First-principles data

| crystal | symmetry | system | theory | longest distance from U to its first shell of neighbours [Å] | strain normal to the (001) plane [%] |
|---|---|---|---|---|---|
| WUB4 | Cmmm | ε_biax = +1% in the (001) plane | PBEsol | 3.140 | -0.990 |